Computed values

- aqueous F⁻-induced Si–Si bond cleavage in SiH3–SiH3, a cluster model for silicon, 6 further explicit waters, etchant at 1 mol/L, associative path: r2SCAN-D4/SMD//B3LYP-D4 (remark: this method missed its lab check) ΔG of the reactant complex vs. separated reactants (25 °C) 22.0 kJ mol⁻¹, activation free energy from the separated reactants to the first transition state (Si–F bond formation) at 25 °C 62.7 kJ mol⁻¹, Gibbs energy change from the separated reactants to the first intermediate (adduct) at 25 °C 54.5 kJ mol⁻¹, relative Gibbs energy ΔG of INT2 (bond cleaved, incoming group bound to the central atom, 25 °C, separated reactants as zero) 90.5 kJ mol⁻¹, ΔG(isolated reactants → IM3) at 25 °C (bond broken and new group on the center in IM3) 86.1 kJ mol⁻¹, G_rel of the product complex (25 °C, reference: infinitely separated reactants) -33.5 kJ mol⁻¹
- H2* + I* → HI* + H* on Mo5Si3 (110), Si-terminated surface: harmonic transition-state theory on RPBE//rev-vdW-DF2 lg(kf/s⁻¹) at 200 °C, site-normalised, unit coverages -5.3, lg(kf/s⁻¹) at 300 °C, site-normalised, unit coverages -2.8, lg(kf/s⁻¹) at 400 °C, site-normalised, unit coverages -0.9, base-10 logarithm of the per-site reverse rate constant in s⁻¹ at 300 °C and unit coverages 10.2
- rutile GeO2 (space group P42/mnm), Al on Ge's site next to Al on Ge's site, charge -1, spin 1/2, about Cs symmetry, nucleus: O with 2 Ge at 1.85 to 1.88 Å and 1 Al at 1.88 Å, 2.65 Å from the atom with the most spin, mean of 2 alike: r2SCAN on HSE06 geometries (remark: in a test radical the isotropic part was over 25% off the all-electron value) isotropic ¹⁷O HFCC -4.71 MHz, A_dip(¹⁷O) (A∥ = A_iso + 2A_dip) -6.53 MHz
- hydroxyl-covered (0001) face of alpha-Al2O3 with 15.3 bridged OH groups/nm², band of the O-H stretch of hydrogen-bonded OH bonded to two Al and Ru (the lower in wavenumber of 2 such; one mode per cell) at the reacting site after the step O-H* + Ru(EtCp)2 → O-Ru(EtCp)* + EtCpH, 1.4 nm² cell: r2SCAN+rVV10 (remark: such values missed their lab check in r2SCAN+rVV10; the product may have lower forms; rough for a hydrogen-bonded group) anharmonic frequency (Morse estimate) 3292 cm-1
- clean In0.5Ga0.5As(110) surface, etch step *GaBr2 + Br2(g) → *GaBr2-Br + Br (on 1 As), where Br is shared with In (Br2 splitting its Br-Br bond; once the site has reacted with 2 Br2), 1.46 nm² cell: HSE06-D3(BJ)//r2SCAN+rVV10 (remark: not checked against measurements; the alloy is an ordered stand-in; the reference surface relaxed to a lower form) binding energy of the reactant on the surface before reaction (negative if bound) -0.39 eV, reaction energy with the separated reactants as the zero of energy -2.49 eV
- MoO2Cl2* dissociation into MoO2Cl* and Cl* on the Si-terminated (112) surface of tetragonal MoSi2 with 7.3 preadsorbed H atoms per nm², 1.24 nm² cell: rev-vdW-DF2 (remark: this method missed its lab check on clean surfaces' barriers; the surface itself rearranges; the layer rearranges into a higher form than its reference, and a lower one may exist; an adsorbed state may be short-lived; it may split as it lands) forward activation barrier from the adsorbed reactant 0.21 eV
- single adatom of Sn at a step of type A (square microfacet) on Os(0001): PBEsol (remark: the same calculation in r2SCAN+rVV10 missed its lab check on metal adatoms) adatom adsorption energy at the lower step edge, referenced to the isolated atom (negative if bound) -5.984 eV
- clean copper (110) surface, ordered monolayer of the thiol C6H6S (R-SH → RS* + ½ H2, R = phenyl), 4.46 molecules per nm², 2 per cell: BEEF-vdW on rev-vdW-DF2 geometries (remark: not checked against measurements) Φ_bare 4.65 eV